{"formula": "gallium nitride", "sg": "P63mc, hexagonal", "case": "N recoil, wurtzite, PKA bonded to 4 Ga, 192-atom supercell at 0 K, recoil direction [-1 0.57 0.43 0.55], 33° from the direction to a bonded neighbor, impact parameter 1.1 Å with the Ga atom 1.6 Å ahead, single trajectory at a PKA energy of 17.2 eV", "xc": "PBEsol on r2SCAN geometries", "remark": "not checked against measurements", "trajectory's peak potential energy above that of the defect-free crystal [eV]": 12.86}
{"formula": "antimony telluride", "case": "Sb recoil, tetradymite, 6 × Te coordination, 140-atom box at 0 K, r2SCAN+rVV10 equilibrium lattice, recoil about 3° off [10-10] and 42° off a bond, impact parameter 2.1 Å to the Te atom 2.4 Å downstream, one 9.95 eV trajectory", "xc": "r²SCAN", "remark": "not checked against measurements", "trajectory's peak potential energy above that of the defect-free crystal [eV]": 7.41}
{"formula": "gallium antimonide", "sg": "F-43m, cubic", "case": "Ga recoil, one simulation of a primary knock-on atom with 4 bonds to antimony, 0 K cell of 144 atoms, launched with 6.31 eV roughly 3° off [-1-1-1] and 68° from head-on toward a bonded neighbor, launch line passing 2.3 Å from the antimony atom 4.5 Å ahead", "xc": "RPBE on r2SCAN geometries", "remark": "not checked against measurements", "trajectory's peak potential energy above that of the defect-free crystal [eV]": 4.27}
{"formula": "aluminum arsenide", "sg": "F-43m, cubic", "case": "Al recoil, one 9.95 eV recoil event along [0.34 0.92 -1] in a 144-atom cell at 0 K, 4-fold coordinated by As, launched 49° from the vector to a bonded neighbour, initial line of flight passing 1.0 Å from the Al atom 3.9 Å ahead", "xc": "r²SCAN", "remark": "not checked against measurements", "trajectory's peak potential energy above that of the defect-free crystal [eV]": 8.59}
{"formula": "IGZO", "case": "O recoil, layered, Ga/Zn ordering, b < a < c, PKA with 3 In and 1 Zn nearest neighbours, 182 atoms at 0 K, fired roughly 3° away from [-100], 30° from the closest bond, track passing 1.1 Å from the In atom 1.9 Å ahead, one simulation of a 17.2 eV kick", "xc": "r²SCAN", "remark": "not checked against measurements; may be off, as a trajectory didn't conserve energy well; may depend on the k-points and the cell's size", "trajectory's peak potential energy above that of the defect-free crystal [eV]": 13.26}
{"formula": "hafnium oxide", "case": "Hf recoil, baddeleyite-type P2_1/c (a < b < c, β = 99°), 7-fold coordinated by O, 192 atoms, T = 0 K, PKA direction ~3° from a bond line, directed away from the bonded atom, 16° from the direction toward a bonded neighbour, 68° from c, passing 0.6 Å from the O atom 2.1 Å ahead, one run at E_PKA = 61.6 eV", "xc": "r²SCAN", "remark": "not checked against measurements", "trajectory's peak potential energy above that of the defect-free crystal [eV]": 42.58}
{"formula": "tungsten disulfide", "case": "W recoil, 2H stacking, CN = 6 (S), 150-atom cell, 0 K, cell parameters from r2SCAN+rVV10, launched in the [-1 0.5 0.5 0.29] direction, 24° off the nearest bond, miss distance 1.0 Å from the S atom 2.2 Å in front, one MD trajectory, 20.6 eV PKA", "xc": "PBEsol on r2SCAN geometries", "remark": "not checked against measurements", "trajectory's peak potential energy above that of the defect-free crystal [eV]": 16.18}
{"formula": "aluminum fluoride", "case": "Al recoil, α-AlF3 structure, bonded to 6 F, 176-atom supercell at 0 K, recoil about 3° from [0001] and 52° from the nearest bond direction, passing 1.4 Å from the F atom 1.1 Å ahead, single trajectory at a 9.09 eV recoil", "xc": "PBEsol on r2SCAN geometries", "remark": "not checked against measurements", "trajectory's peak potential energy above that of the defect-free crystal [eV]": 7.08}
{"formula": "AlSb", "sg": "F-43m", "case": "recoiling Al atom, bonded to 4 Sb, 144-atom cell at 0 K, kicked along [-1 1 0.2], 43° from pointing at a bonded neighbour, on a line that passes 0.6 Å from the Al atom 4.3 Å ahead, one trajectory after a recoil of 9.95 eV", "xc": "PBEsol on r2SCAN geometries", "remark": "not checked against measurements", "trajectory's peak potential energy above that of the defect-free crystal [eV]": 6.97}
{"formula": "molybdenum disulfide", "case": "Mo recoil, 2H phase, CN = 6 (S), 150-atom supercell, T = 0 K, r2SCAN+rVV10 lattice parameters, v₀ ∥ [-1 0.52 0.48 0.11], 36° from a bond axis, miss distance 0.9 Å to the Mo atom 3.0 Å ahead, single MD trajectory, 32.6 eV PKA", "xc": "HSE06 on r2SCAN geometries", "remark": "not checked against measurements", "trajectory's peak potential energy above that of the defect-free crystal [eV]": 25.02}
{"formula": "WSe2", "case": "recoiling W atom, 2H polytype, bonded to 6 Se, 150-atom cell at 0 K, at r2SCAN+rVV10's lattice, kicked about 3° off [-1010], 38° from pointing at a bonded neighbour, on a line that passes 1.6 Å from the W atom 2.9 Å ahead, one trajectory after a recoil of 42.8 eV", "xc": "HSE06 on r2SCAN geometries", "remark": "not checked against measurements", "trajectory's peak potential energy above that of the defect-free crystal [eV]": 32.94}
{"formula": "gallium phosphide", "sg": "F-43m, cubic", "case": "P recoil, one simulation of a primary knock-on atom with 4 bonds to gallium, 0 K cell of 144 atoms, launched with 11.9 eV roughly 3° off [111] and 68° from head-on toward a bonded neighbor, launch line passing 2.0 Å from the gallium atom 4.0 Å ahead", "xc": "r2SCAN molecular dynamics", "PE at 38.09 fs, referenced to the perfect lattice [eV]": 9.29, "PE at 57.17 fs, referenced to the perfect lattice [eV]": 10.34, "PE at 87.17 fs, referenced to the perfect lattice [eV]": 10.20, "PE at 128.91 fs, referenced to the perfect lattice [eV]": 10.41, "PE at 196.74 fs, referenced to the perfect lattice [eV]": 10.24, "PE at 290.66 fs, referenced to the perfect lattice [eV]": 9.74}
{"formula": "silicon carbide", "sg": "P63mc, hexagonal", "case": "C recoil, one simulation of a 22.6 eV primary knock-on atom with 4 bonds to Si on one of the crystallographically distinct 4H sites, supercell of 192 atoms at 0 K, launched away from one bonding partner roughly 3° off their axis, 68° from the direction to a bonded atom and 112° from the c axis, along a line missing the silicon atom 3.2 Å ahead by 1.6 Å", "xc": "r2SCAN molecular dynamics", "PE at 24.41 fs, referenced to the perfect lattice [eV]": 16.12, "PE at 36 fs, referenced to the perfect lattice [eV]": 18.19, "PE at 54.6 fs, referenced to the perfect lattice [eV]": 18.48, "PE at 80.75 fs, referenced to the perfect lattice [eV]": 18.11, "PE at 122.53 fs, referenced to the perfect lattice [eV]": 17.04, "PE at 180.21 fs, referenced to the perfect lattice [eV]": 16.71}
{"formula": "disilicon dinitride oxide", "case": "O recoil, sinoite lattice with c < b < a, 2-fold Si-coordinated site, cell size 200 atoms, temperature 0 K, [-0.39 1 -0.21] knock-on, 48° off the vector to a bonded neighbour, N atom 2.6 Å ahead with a lateral offset of 0.6 Å, one simulation with 22.6 eV transferred to the struck atom", "xc": "HSE06 on r2SCAN geometries", "remark": "not checked against measurements", "trajectory's peak potential energy above that of the defect-free crystal [eV]": 18.89}
{"formula": "boron nitride", "case": "N recoil, hexagonal BN structure, atom with 3 B neighbours, 192 atoms at 0 K, lattice from r2SCAN+rVV10, recoil direction [1 -0.55 -0.45 -0.43] (45° from a bond), passing 0.6 Å from the N atom 5.0 Å along the path, one run with a 24.8 eV recoil", "xc": "r2SCAN molecular dynamics", "PE at 2.43 fs, referenced to the perfect lattice [eV]": 3.62, "PE at 3.67 fs, referenced to the perfect lattice [eV]": 6.30, "PE at 5.65 fs, referenced to the perfect lattice [eV]": 7.99, "PE at 7.88 fs, referenced to the perfect lattice [eV]": 9.89, "PE at 12.05 fs, referenced to the perfect lattice [eV]": 13.94, "PE at 17.11 fs, referenced to the perfect lattice [eV]": 16.31}